## MgZnO₂ (Pmc21) with 12.5% of the Zn sites occupied by Mo (2.6×10²¹ cm⁻³), ordered alloy, periodic array of neutral dopants, at the undoped r2SCAN lattice, second-lowest competing form, site symmetry 1
DFT (r2SCAN) results
remark: not checked against measurements
energy relative to the preferred form with site symmetry m: 0.12 eV
mean nearest-neighbor distance of Mo: 2.123 Å
shortest nearest-neighbor distance of Mo: 2.065 Å
longest nearest-neighbor distance of Mo: 2.248 Å
displacement of Mo from the lattice site: 0.28 Å
magnetic moment per dopant: 3.81 μB